We ran r2SCAN+rVV10 on the etch step *Zn + *OH + HF(g) + H2O(g) → *Zn-F + H2O(g) + H2O(g) (HF turning OH into H2O, with H2O as the proton's relay) on hydroxylated wurtzite ZnO(10-10), with 3.0 terminal OH, 3.0 bridging OH and 3.0 H2O per nm² (1.34 nm² cell) and found that its length of the newly formed Zn–F bond in the product is 1.92 Å.